Relaxed structures from a DFT study of Ge on In's site next to N on O's site in In2O3 (Ia-3)

They can include metastable forms and reference structures, such as a clean host or a free molecule. Learned potentials proposed many of the starting structures, and made any amorphous part.

A periodic cell (GeIn63NO95, charge +3, net moment 1 μB), relaxed in HSE06:
160
Lattice="-10.1395 0 10.1395 -10.1395 0 -10.1395 0 -10.1395 -10.1395" pbc="T T T"
In -10.415 -10.08 -17.632
O -8.909 -9.001 -16.751
O -11.686 -8.921 -16.332
In -10.106 -7.565 -15.517
In -7.58 -9.789 -15.186
O -13.648 -8.939 -14.11
O -9.003 -8.571 -14.006
O -11.259 -6.646 -14.008
O -6.244 -9.02 -13.618
In -4.73 -10.128 -12.698
In -12.672 -7.62 -12.668
In -7.595 -7.605 -12.661
In -10.446 -5.117 -12.691
O -11.321 -9.046 -11.707
O -8.919 -6.201 -11.69
O -11.252 -3.553 -11.367
O -14.09 -8.584 -11.34
O -6.126 -6.668 -11.337
O -11.688 -6.28 -11.251
O -8.545 -8.957 -11.244
O -3.827 -8.686 -11.209
In -10.131 -7.628 -10.471
In -12.688 -4.762 -10.154
In -12.674 -9.811 -10.14
Ge -2.504 -9.318 -10.093
In -7.585 -5.432 -10.141
In -10.052 -2.656 -9.898
In -15.216 -7.627 -9.808
In -5.082 -7.558 -9.755
O -16.807 -8.955 -9.02
O -6.57 -8.952 -9.02
O -1.185 -8.678 -8.992
O -13.651 -6.28 -9.022
O -3.488 -6.259 -9.018
O -8.559 -3.895 -9.02
O -11.259 -8.584 -8.939
O -9.017 -6.637 -8.94
O -14.116 -3.56 -8.932
O -3.743 -8.992 -8.654
O -9.165 -1.128 -8.65
O -14.031 -9.044 -8.577
O -16.415 -6.198 -8.586
O -6.264 -6.173 -8.559
O -11.339 -3.824 -8.613
In -17.722 -7.59 -7.592
In -12.68 -7.62 -7.611
In -7.601 -7.602 -7.591
In -14.891 -5.115 -7.582
In -9.805 -5.066 -7.608
In -4.739 -5.03 -7.596
In -12.753 -2.598 -7.584
In -7.629 -2.533 -7.596
In -2.552 -7.543 -7.531
O -11.345 -6.157 -6.664
O -14.005 -1.1 -6.693
O -8.935 -9.021 -6.633
O -1.189 -6.18 -6.623
O -16.409 -3.964 -6.634
O -6.284 -3.939 -6.628
O -11.295 -1.545 -6.407
O -6.158 -8.584 -6.286
O -14.084 -6.645 -6.252
O -3.98 -6.613 -6.258
O -9.054 -3.482 -6.285
O -11.708 -8.93 -6.167
O -16.314 -8.573 -6.247
O -18.707 -6.257 -6.188
O -8.582 -6.253 -6.187
O -13.67 -3.882 -6.168
O -3.513 -3.86 -6.164
O -6.659 -1.189 -6.194
In -10.134 -7.598 -5.425
In -15.233 -2.535 -5.41
In -5.078 -2.526 -5.397
In -7.609 -9.805 -5.073
In -12.666 -5.408 -5.077
In -2.55 -5.415 -5.061
In -17.737 -4.73 -5.064
In -7.609 -4.724 -5.074
In -12.697 -0.327 -5.088
In -10.145 -2.525 -4.752
In -15.21 -7.588 -4.722
In -5.081 -7.609 -4.722
O -6.646 -6.27 -3.965
O -11.704 -3.858 -3.978
O -1.526 -3.902 -3.993
O -8.562 -1.19 -3.958
O -13.63 -8.946 -3.89
O -9.067 -8.589 -3.859
O -11.234 -6.615 -3.882
O -16.766 -6.266 -3.941
O -16.314 -3.51 -3.871
O -6.175 -3.5 -3.872
O -14.093 -1.554 -3.906
O -3.937 -1.568 -3.773
O -11.322 -1.108 -3.58
O -6.281 -9.031 -3.513
O -14.003 -6.192 -3.494
O -3.872 -6.19 -3.498
O -19.073 -3.963 -3.501
O -8.942 -3.941 -3.529
In -12.638 -7.56 -2.573
In -7.617 -7.613 -2.556
In -2.512 -2.658 -2.608
In -17.721 -2.539 -2.554
In -12.679 -2.526 -2.553
In -7.594 -2.536 -2.554
In -15.541 -5.062 -2.531
In -5.429 -5.101 -2.548
In -10.472 -5.035 -2.544
In -14.87 0.001 -2.541
In -9.787 -0.005 -2.539
O -8.946 -6.176 -1.58
O -3.898 -3.959 -1.567
O -14.007 -3.949 -1.563
O -16.407 -1.111 -1.563
O -6.122 -1.152 -1.525
O -11.44 -9.017 -1.421
O -6.206 -6.659 -1.198
O -11.245 -3.488 -1.209
O -19.149 -1.579 -1.216
O -8.971 -1.568 -1.201
O -8.633 -8.955 -1.128
O -11.707 -6.271 -1.105
O -16.774 -3.888 -1.112
O -6.676 -3.911 -1.138
O -13.645 -1.2 -1.131
O -3.285 -1.41 -0.828
In -10.102 -7.559 -0.367
In -5.166 -2.675 -0.287
In -15.221 -2.529 -0.341
In -7.622 -5.435 0.003
In -12.673 -4.697 0.001
In -17.763 -0.334 -0.018
In -7.586 -0.347 0.008
N -2.466 -1.041 0.161
In -10.131 -2.529 0.34
O -8.575 -3.889 1.113
O -11.705 -1.2 1.127
O -9.063 -6.668 1.213
O -14.109 -3.479 1.207
O -16.408 -1.565 1.193
O -6.192 -1.585 1.202
O -11.341 -3.948 1.566
O -8.94 -1.112 1.562
In -9.8 -5.054 2.538
In -7.619 -2.54 2.546
In -15.563 -0.004 2.54
In -10.48 0 2.538
In -5.409 -0.01 2.518
In -12.673 -2.524 2.553
O -14.03 -1.106 3.566
O -9.024 -3.506 3.875
O -11.256 -1.551 3.901
O -6.627 -1.196 3.951
In -12.655 -0.334 5.091
In -10.115 -2.533 5.408
O -8.58 -1.196 6.185
O -11.352 -1.122 6.687
In -9.816 -0.017 7.613

A periodic cell (GeIn63NO95), relaxed in HSE06:
160
Lattice="-10.1395 0 10.1395 -10.1395 0 -10.1395 0 -10.1395 -10.1395" pbc="T T T"
O -8.95 -9.02 -16.778
O -11.714 -8.951 -16.321
In -10.142 -7.603 -15.555
In -7.613 -9.791 -15.196
O -13.652 -8.95 -14.08
O -9.024 -8.567 -14.016
O -11.258 -6.626 -14.028
O -6.264 -9.024 -13.636
In -14.863 -10.135 -12.657
In -9.802 -10.13 -12.668
In -12.675 -7.602 -12.677
In -7.616 -7.602 -12.663
In -10.482 -5.063 -12.68
O -11.338 -9.012 -11.743
O -8.963 -6.188 -11.69
O -14.104 -8.565 -11.286
O -3.952 -8.57 -11.329
O -6.178 -6.633 -11.339
O -11.731 -6.233 -11.289
O -11.251 -3.49 -11.332
O -8.59 -8.938 -11.238
In -10.193 -7.591 -10.423
In -2.536 -9.794 -10.139
In -12.66 -9.737 -10.106
In -7.596 -5.408 -10.145
In -12.651 -4.737 -10.125
In -5.072 -7.606 -9.791
In -10.132 -2.525 -9.798
In -15.179 -7.588 -9.749
O -16.747 -8.944 -9.014
O -6.637 -8.95 -9.015
O -3.494 -6.268 -9.03
O -8.567 -3.862 -9.032
O -11.71 -1.194 -9.022
O -1.113 -8.569 -8.948
N -11.403 -8.446 -8.871
O -8.976 -6.612 -8.942
O -13.495 -6.331 -8.892
O -14.086 -3.551 -8.947
O -3.877 -9.031 -8.565
O -16.36 -6.183 -8.565
O -6.251 -6.19 -8.567
O -11.322 -3.944 -8.567
O -8.941 -1.105 -8.572
O -13.997 -8.862 -8.371
In -10.532 -10.063 -7.686
In -15.547 -10.114 -7.572
In -17.744 -7.604 -7.604
Ge -12.633 -7.624 -7.647
In -7.612 -7.605 -7.6
In -2.536 -7.606 -7.604
In -14.822 -5.109 -7.581
In -9.803 -5.089 -7.629
In -4.72 -5.068 -7.608
In -12.673 -2.543 -7.606
In -7.603 -2.531 -7.605
In -10.487 0 -7.603
O -11.413 -6.298 -6.787
O -8.98 -9.031 -6.623
O -1.192 -6.189 -6.644
O -16.389 -3.972 -6.636
O -6.268 -3.957 -6.634
O -14.02 -1.143 -6.636
O -13.938 -6.803 -6.363
O -11.884 -8.827 -6.251
O -6.201 -8.574 -6.26
O -3.956 -6.638 -6.263
O -9.036 -3.515 -6.274
O -11.262 -1.571 -6.266
O -16.346 -8.554 -6.244
O -18.712 -6.259 -6.193
O -8.626 -6.265 -6.178
O -13.639 -3.926 -6.185
O -3.496 -3.873 -6.193
O -6.639 -1.186 -6.178
In -10.176 -7.637 -5.45
In -15.212 -2.547 -5.412
In -5.073 -2.54 -5.414
In -7.617 -9.797 -5.067
In -12.644 -5.461 -5.113
In -2.533 -5.411 -5.073
In -17.746 -4.726 -5.069
In -7.617 -4.731 -5.073
In -12.678 -0.35 -5.063
In -15.185 -7.628 -4.744
In -5.075 -7.606 -4.724
In -10.142 -2.539 -4.729
O -16.765 -6.272 -3.967
O -6.644 -6.266 -3.956
O -11.707 -3.895 -3.975
O -1.565 -3.86 -3.966
O -8.581 -1.193 -3.953
O -13.646 -8.958 -3.932
O -9.041 -8.573 -3.879
O -11.252 -6.643 -3.918
O -16.327 -3.506 -3.876
O -6.189 -3.508 -3.876
O -14.097 -1.572 -3.874
O -3.959 -1.565 -3.88
O -14.016 -6.192 -3.564
O -6.267 -9.024 -3.498
O -3.881 -6.188 -3.508
O -8.945 -3.954 -3.508
O -19.086 -3.949 -3.511
O -11.335 -1.126 -3.507
In -9.797 -10.138 -2.536
In -12.676 -7.609 -2.543
In -7.604 -7.605 -2.533
In -15.548 -5.075 -2.549
In -10.484 -5.07 -2.55
In -5.412 -5.07 -2.534
In -17.746 -2.537 -2.533
In -12.672 -2.532 -2.532
In -7.607 -2.532 -2.536
In -2.534 -2.53 -2.539
In -4.733 -0.006 -2.526
O -11.333 -9.021 -1.567
O -8.947 -6.184 -1.571
O -14.011 -3.957 -1.578
O -3.87 -3.962 -1.557
O -16.403 -1.116 -1.563
O -6.267 -1.12 -1.558
O -6.172 -6.634 -1.177
O -11.253 -3.512 -1.202
O -19.159 -1.556 -1.194
O -9.028 -1.569 -1.2
O -8.567 -8.942 -1.11
O -11.709 -6.266 -1.141
O -16.765 -3.873 -1.12
O -6.635 -3.876 -1.118
O -13.639 -1.167 -1.101
O -3.506 -1.198 -1.11
In -10.137 -7.604 -0.348
In -15.201 -2.527 -0.342
In -5.067 -2.546 -0.339
In -7.594 -5.413 -0.003
In -12.672 -4.728 -0.006
In -17.732 -0.338 0.005
In -7.615 -0.341 0.002
In -10.141 -2.533 0.341
O -8.567 -3.879 1.115
O -11.725 -1.226 1.082
O -9.002 -6.638 1.187
O -14.091 -3.509 1.188
O -6.179 -1.575 1.197
O -16.309 -1.55 1.204
O -11.33 -3.963 1.564
O -8.954 -1.107 1.563
In -9.793 -5.07 2.531
In -12.666 -2.528 2.527
In -7.608 -2.532 2.534
In -5.418 -0.007 2.537
O -14.026 -1.128 3.495
O -9.03 -3.496 3.872
O -11.253 -1.487 3.858
O -6.638 -1.196 3.956
In -12.696 -0.322 5.042
In -10.148 -2.509 5.395
O -8.575 -1.195 6.187
O -11.343 -1.095 6.619

A periodic cell (GeIn63NO95, charge +3, net moment 1 μB), relaxed in DD-r2SCAN (23.2% exact exchange):
160
Lattice="-10.079 0 10.079 -10.079 0 -10.079 0 -10.079 -10.079" pbc="T T T"
In -10.354 -10.017 -17.531
O -8.854 -8.948 -16.653
O -11.617 -8.865 -16.234
In -10.048 -7.52 -15.425
In -7.535 -9.73 -15.096
O -13.568 -8.881 -14.031
O -8.953 -8.518 -13.922
O -11.192 -6.606 -13.924
O -6.209 -8.969 -13.535
In -14.784 -10.076 -12.606
In -4.7 -10.067 -12.616
In -12.598 -7.572 -12.593
In -7.551 -7.557 -12.588
In -10.386 -5.083 -12.617
O -11.258 -8.992 -11.638
O -8.865 -6.158 -11.623
O -14.011 -8.53 -11.276
O -6.087 -6.627 -11.275
O -11.187 -3.528 -11.302
O -8.496 -8.899 -11.176
O -11.62 -6.243 -11.182
O -3.805 -8.634 -11.142
In -10.072 -7.581 -10.41
In -12.6 -9.751 -10.081
In -7.541 -5.397 -10.083
In -12.613 -4.732 -10.093
Ge -2.491 -9.261 -10.035
In -15.127 -7.58 -9.751
In -9.994 -2.638 -9.843
In -5.053 -7.513 -9.701
O -16.709 -8.897 -8.97
O -6.532 -8.894 -8.973
O -13.571 -6.242 -8.971
O -3.467 -6.228 -8.968
O -8.507 -3.868 -8.971
O -1.18 -8.628 -8.94
O -11.19 -8.53 -8.885
O -8.967 -6.596 -8.887
O -14.031 -3.534 -8.877
O -3.718 -8.949 -8.607
O -11.271 -3.802 -8.562
O -9.107 -1.118 -8.602
O -13.946 -8.99 -8.527
O -16.32 -6.155 -8.536
O -6.229 -6.133 -8.511
In -10.418 -10.077 -7.557
In -12.606 -7.573 -7.566
In -9.748 -5.034 -7.566
In -4.713 -4.999 -7.551
In -7.586 -2.515 -7.553
In -7.557 -7.556 -7.549
In -17.616 -7.542 -7.546
In -2.537 -7.499 -7.487
In -14.804 -5.082 -7.538
In -12.674 -2.583 -7.536
O -13.917 -1.09 -6.655
O -8.881 -8.968 -6.595
O -11.282 -6.115 -6.626
O -1.185 -6.14 -6.585
O -16.315 -3.94 -6.598
O -6.25 -3.916 -6.591
O -11.224 -1.535 -6.371
O -6.118 -8.531 -6.253
O -9.004 -3.459 -6.252
O -16.214 -8.521 -6.213
O -14.004 -6.605 -6.217
O -3.961 -6.573 -6.225
O -8.531 -6.216 -6.15
O -6.622 -1.183 -6.156
O -11.64 -8.873 -6.128
O -18.596 -6.219 -6.148
O -13.59 -3.856 -6.128
O -3.493 -3.833 -6.125
In -10.075 -7.55 -5.395
In -15.143 -2.516 -5.379
In -5.05 -2.508 -5.365
In -12.622 -0.323 -5.058
In -7.565 -9.744 -5.045
In -12.593 -5.375 -5.046
In -2.536 -5.381 -5.032
In -17.633 -4.699 -5.035
In -7.566 -4.694 -5.046
In -5.054 -7.561 -4.695
In -15.12 -7.544 -4.694
In -10.086 -2.508 -4.726
O -1.519 -3.875 -3.972
O -11.637 -3.831 -3.958
O -13.549 -8.89 -3.868
O -11.166 -6.574 -3.857
O -16.668 -6.229 -3.923
O -6.61 -6.233 -3.946
O -14.013 -1.543 -3.881
O -8.513 -1.184 -3.939
O -9.019 -8.535 -3.835
O -16.215 -3.486 -3.849
O -6.138 -3.478 -3.848
O -3.922 -1.557 -3.753
O -11.258 -1.096 -3.558
O -6.248 -8.977 -3.494
O -13.919 -6.152 -3.473
O -3.85 -6.147 -3.478
O -18.959 -3.938 -3.48
O -8.889 -3.918 -3.508
In -12.564 -7.516 -2.559
In -2.503 -2.638 -2.592
In -7.575 -7.565 -2.541
In -5.4 -5.068 -2.533
In -15.449 -5.029 -2.519
In -10.411 -5.004 -2.53
In -17.617 -2.519 -2.541
In -12.604 -2.509 -2.538
In -7.551 -2.518 -2.539
In -9.732 -0.004 -2.524
O -8.894 -6.135 -1.57
O -13.923 -3.927 -1.555
O -3.875 -3.938 -1.558
O -16.313 -1.098 -1.556
O -6.095 -1.141 -1.517
O -11.376 -8.972 -1.411
O -6.169 -6.619 -1.194
O -11.178 -3.467 -1.204
O -19.041 -1.566 -1.214
O -8.924 -1.557 -1.196
O -8.584 -8.897 -1.119
O -11.64 -6.239 -1.095
O -16.676 -3.86 -1.106
O -6.639 -3.883 -1.129
O -13.566 -1.193 -1.122
O -3.276 -1.395 -0.837
In -10.043 -7.514 -0.362
In -5.133 -2.654 -0.286
In -15.132 -2.511 -0.34
In -7.578 -5.4 0.003
In -12.599 -4.67 0
In -17.659 -0.329 -0.019
In -7.542 -0.343 0.006
N -2.446 -1.037 0.155
In -10.072 -2.512 0.337
O -8.525 -3.861 1.104
O -11.637 -1.194 1.116
O -9.014 -6.627 1.211
O -14.029 -3.459 1.2
O -16.308 -1.554 1.186
O -6.15 -1.572 1.196
O -11.277 -3.927 1.557
O -8.885 -1.1 1.552
In -9.744 -5.021 2.523
In -12.599 -2.508 2.536
In -7.574 -2.521 2.53
In -15.471 -0.003 2.522
In -5.374 -0.007 2.501
O -13.946 -1.095 3.541
O -8.974 -3.481 3.85
O -11.189 -1.54 3.874
O -6.588 -1.187 3.928
In -12.583 -0.33 5.058
In -10.058 -2.515 5.375
O -8.531 -1.187 6.144
O -11.291 -1.111 6.646
In -9.763 -0.013 7.566

A periodic cell (GeIn63NO95), relaxed in DD-r2SCAN (23.2% exact exchange):
160
Lattice="-10.079 0 10.079 -10.079 0 -10.079 0 -10.079 -10.079" pbc="T T T"
O -8.895 -8.969 -16.677
O -11.644 -8.895 -16.219
In -10.082 -7.558 -15.459
In -7.567 -9.733 -15.105
O -13.571 -8.894 -13.998
O -8.973 -8.516 -13.929
O -11.188 -6.587 -13.941
O -6.228 -8.972 -13.553
In -14.775 -10.074 -12.579
In -9.745 -10.07 -12.591
In -12.599 -7.556 -12.599
In -7.57 -7.556 -12.587
In -10.42 -5.032 -12.602
O -11.274 -8.962 -11.67
O -8.907 -6.148 -11.621
O -3.932 -8.518 -11.262
O -6.138 -6.593 -11.273
O -11.183 -3.469 -11.265
O -8.539 -8.881 -11.167
O -14.022 -8.513 -11.219
O -11.662 -6.198 -11.218
In -10.132 -7.545 -10.361
In -2.521 -9.735 -10.077
In -7.551 -5.375 -10.082
In -12.578 -4.711 -10.062
In -12.586 -9.68 -10.042
In -5.042 -7.56 -9.731
In -15.087 -7.54 -9.69
In -10.072 -2.51 -9.738
O -16.646 -8.888 -8.963
O -6.599 -8.894 -8.962
O -3.473 -6.233 -8.977
O -8.517 -3.837 -8.979
O -11.641 -1.188 -8.969
O -1.104 -8.517 -8.89
O -8.924 -6.573 -8.887
O -14.007 -3.53 -8.888
N -11.335 -8.389 -8.813
O -13.413 -6.294 -8.837
O -3.852 -8.98 -8.512
O -6.217 -6.15 -8.513
O -16.265 -6.143 -8.512
O -11.258 -3.923 -8.513
O -8.886 -1.095 -8.519
O -13.911 -8.808 -8.316
In -10.469 -10.003 -7.638
In -17.639 -7.559 -7.558
Ge -12.558 -7.578 -7.599
In -7.568 -7.56 -7.552
In -2.521 -7.56 -7.557
In -9.747 -5.06 -7.581
In -4.693 -5.038 -7.561
In -12.6 -2.528 -7.559
In -7.558 -2.516 -7.558
In -10.424 0 -7.556
In -15.454 -10.054 -7.527
In -14.736 -5.079 -7.532
O -11.349 -6.258 -6.746
O -8.925 -8.981 -6.581
O -1.188 -6.149 -6.603
O -16.294 -3.951 -6.594
O -6.234 -3.937 -6.594
O -13.935 -1.132 -6.594
O -13.856 -6.765 -6.326
O -11.818 -8.77 -6.21
O -16.247 -8.503 -6.209
O -6.162 -8.522 -6.222
O -3.936 -6.599 -6.226
O -18.601 -6.224 -6.152
O -3.475 -3.848 -6.151
O -8.987 -3.494 -6.238
O -11.193 -1.562 -6.229
O -8.576 -6.231 -6.136
O -13.558 -3.9 -6.143
O -6.6 -1.181 -6.137
In -10.117 -7.594 -5.415
In -15.121 -2.532 -5.376
In -5.043 -2.525 -5.379
In -12.567 -5.426 -5.081
In -7.572 -9.739 -5.035
In -2.518 -5.378 -5.041
In -17.642 -4.699 -5.037
In -7.572 -4.704 -5.042
In -12.603 -0.346 -5.031
In -15.093 -7.582 -4.717
In -5.045 -7.56 -4.696
In -10.082 -2.523 -4.7
O -11.638 -3.868 -3.952
O -13.564 -8.901 -3.909
O -8.991 -8.521 -3.851
O -11.182 -6.603 -3.89
O -16.664 -6.237 -3.946
O -6.605 -6.23 -3.933
O -1.556 -3.834 -3.944
O -3.938 -1.555 -3.854
O -8.53 -1.188 -3.931
O -16.227 -3.485 -3.849
O -6.15 -3.487 -3.85
O -14.016 -1.562 -3.846
O -6.232 -8.973 -3.475
O -13.93 -6.15 -3.541
O -3.856 -6.148 -3.485
O -18.971 -3.927 -3.488
O -8.89 -3.933 -3.485
O -11.269 -1.116 -3.484
In -9.74 -10.078 -2.518
In -12.601 -7.562 -2.526
In -7.56 -7.56 -2.516
In -15.454 -5.044 -2.533
In -10.42 -5.04 -2.533
In -5.38 -5.039 -2.518
In -17.64 -2.521 -2.516
In -12.596 -2.516 -2.515
In -7.561 -2.517 -2.52
In -2.52 -2.515 -2.522
In -4.706 -0.005 -2.509
O -11.268 -8.969 -1.556
O -8.891 -6.144 -1.559
O -13.925 -3.936 -1.567
O -16.308 -1.106 -1.552
O -3.845 -3.941 -1.545
O -6.232 -1.11 -1.547
O -6.132 -6.595 -1.17
O -11.183 -3.49 -1.195
O -8.976 -1.559 -1.193
O -19.048 -1.547 -1.187
O -8.517 -8.886 -1.098
O -11.639 -6.23 -1.129
O -6.596 -3.85 -1.107
O -16.665 -3.848 -1.108
O -13.557 -1.161 -1.089
O -3.485 -1.193 -1.099
In -10.077 -7.558 -0.343
In -15.11 -2.512 -0.338
In -5.037 -2.531 -0.334
In -7.549 -5.38 -0.001
In -12.596 -4.699 -0.004
In -17.627 -0.335 0.007
In -7.569 -0.338 0.003
In -10.08 -2.518 0.34
O -8.516 -3.853 1.108
O -11.656 -1.22 1.075
O -8.952 -6.598 1.183
O -14.01 -3.488 1.185
O -6.14 -1.565 1.194
O -16.208 -1.54 1.201
O -11.265 -3.941 1.557
O -8.9 -1.097 1.557
In -9.735 -5.04 2.518
In -12.59 -2.513 2.514
In -7.563 -2.517 2.521
In -5.385 -0.006 2.524
O -13.94 -1.119 3.474
O -8.979 -3.475 3.849
O -11.182 -1.477 3.835
O -6.599 -1.192 3.939
In -12.621 -0.318 5.014
In -10.088 -2.494 5.364
O -8.524 -1.19 6.15
O -11.279 -1.085 6.581

A periodic cell (GeIn63NO95, charge +3, net moment 1 μB), relaxed in r2SCAN:
160
Lattice="-10.1569 0 10.1569 -10.1569 0 -10.1569 0 -10.1569 -10.1569" pbc="T T T"
In -10.435 -10.096 -17.663
O -8.923 -9.014 -16.782
O -11.708 -8.934 -16.359
In -10.124 -7.577 -15.545
In -7.593 -9.804 -15.213
O -13.672 -8.952 -14.137
O -9.02 -8.583 -14.03
O -11.28 -6.659 -14.033
O -6.256 -9.036 -13.638
In -14.898 -10.154 -12.704
In -4.734 -10.145 -12.715
In -12.696 -7.632 -12.691
In -7.608 -7.616 -12.685
In -10.467 -5.123 -12.715
O -11.343 -9.061 -11.729
O -8.936 -6.208 -11.714
O -14.118 -8.595 -11.361
O -6.136 -6.678 -11.361
O -11.277 -3.555 -11.39
O -8.561 -8.969 -11.264
O -11.711 -6.291 -11.271
O -3.835 -8.698 -11.228
In -10.149 -7.64 -10.491
In -12.697 -9.826 -10.159
In -7.601 -5.437 -10.16
In -12.711 -4.77 -10.172
Ge -2.508 -9.338 -10.109
In -10.08 -2.652 -9.917
In -15.244 -7.638 -9.826
In -5.091 -7.57 -9.775
O -16.839 -8.967 -9.037
O -6.585 -8.963 -9.041
O -1.185 -8.688 -9.006
O -11.278 -8.595 -8.955
O -9.035 -6.647 -8.958
O -13.675 -6.29 -9.039
O -3.493 -6.272 -9.035
O -8.577 -3.896 -9.041
O -14.141 -3.563 -8.95
O -3.751 -9.016 -8.668
O -9.176 -1.126 -8.664
O -14.055 -9.059 -8.592
O -16.444 -6.204 -8.601
O -6.277 -6.18 -8.575
O -11.36 -3.833 -8.627
In -10.5 -10.155 -7.616
In -17.752 -7.6 -7.604
In -12.703 -7.632 -7.624
In -7.616 -7.613 -7.607
In -14.916 -5.121 -7.595
In -9.825 -5.072 -7.626
In -4.749 -5.038 -7.61
In -12.774 -2.594 -7.605
In -7.647 -2.534 -7.613
In -2.555 -7.557 -7.546
O -11.368 -6.166 -6.679
O -14.029 -1.099 -6.706
O -8.952 -9.035 -6.648
O -1.192 -6.188 -6.636
O -16.439 -3.969 -6.65
O -6.298 -3.944 -6.645
O -11.314 -1.549 -6.414
O -16.34 -8.586 -6.259
O -6.169 -8.596 -6.3
O -14.11 -6.657 -6.264
O -3.99 -6.626 -6.272
O -9.072 -3.486 -6.298
O -11.731 -8.944 -6.177
O -18.738 -6.265 -6.198
O -8.597 -6.263 -6.2
O -13.691 -3.885 -6.182
O -3.519 -3.865 -6.174
O -6.675 -1.191 -6.205
In -10.153 -7.608 -5.437
In -15.258 -2.537 -5.422
In -5.09 -2.528 -5.409
In -7.624 -9.82 -5.084
In -12.69 -5.415 -5.087
In -2.557 -5.424 -5.071
In -17.769 -4.735 -5.074
In -7.625 -4.729 -5.086
In -12.72 -0.327 -5.097
In -10.165 -2.528 -4.762
In -15.236 -7.601 -4.729
In -5.092 -7.621 -4.731
O -16.798 -6.275 -3.951
O -6.663 -6.28 -3.976
O -11.728 -3.862 -3.986
O -1.531 -3.908 -4.003
O -8.578 -1.191 -3.969
O -13.653 -8.96 -3.898
O -9.087 -8.6 -3.867
O -11.254 -6.626 -3.889
O -16.341 -3.512 -3.879
O -6.187 -3.505 -3.88
O -14.12 -1.557 -3.912
O -3.95 -1.571 -3.785
O -11.344 -1.106 -3.583
O -6.295 -9.045 -3.519
O -14.028 -6.2 -3.499
O -3.881 -6.198 -3.504
O -19.106 -3.967 -3.506
O -8.959 -3.947 -3.535
In -12.662 -7.574 -2.576
In -7.634 -7.624 -2.561
In -5.442 -5.109 -2.554
In -2.523 -2.661 -2.614
In -17.753 -2.539 -2.559
In -12.702 -2.528 -2.558
In -7.609 -2.537 -2.56
In -15.569 -5.068 -2.537
In -10.492 -5.043 -2.55
In -9.806 -0.004 -2.544
O -8.963 -6.184 -1.585
O -14.032 -3.955 -1.568
O -3.908 -3.968 -1.573
O -16.439 -1.108 -1.568
O -6.138 -1.152 -1.53
O -11.46 -9.041 -1.426
O -6.218 -6.671 -1.202
O -11.266 -3.492 -1.211
O -19.188 -1.579 -1.221
O -8.99 -1.571 -1.205
O -8.647 -8.966 -1.129
O -11.73 -6.283 -1.106
O -16.806 -3.891 -1.115
O -6.693 -3.916 -1.142
O -13.67 -1.201 -1.132
O -3.297 -1.412 -0.837
In -10.121 -7.572 -0.365
In -5.176 -2.678 -0.29
In -15.249 -2.531 -0.342
In -7.637 -5.443 0.003
In -12.696 -4.704 0.001
In -17.796 -0.332 -0.018
In -7.599 -0.346 0.005
N -2.46 -1.049 0.166
In -10.149 -2.532 0.34
O -8.588 -3.892 1.114
O -11.728 -1.202 1.127
O -9.081 -6.678 1.218
O -14.135 -3.484 1.208
O -16.435 -1.567 1.194
O -6.199 -1.585 1.204
O -11.362 -3.955 1.57
O -8.954 -1.109 1.565
In -9.818 -5.06 2.542
In -7.632 -2.541 2.549
In -15.591 -0.003 2.542
In -5.418 -0.006 2.52
In -12.696 -2.527 2.557
O -14.054 -1.105 3.567
O -9.042 -3.507 3.881
O -11.276 -1.554 3.905
O -6.641 -1.195 3.957
In -12.679 -0.334 5.098
In -10.135 -2.535 5.418
O -8.596 -1.195 6.195
O -11.377 -1.124 6.7
In -9.838 -0.013 7.626
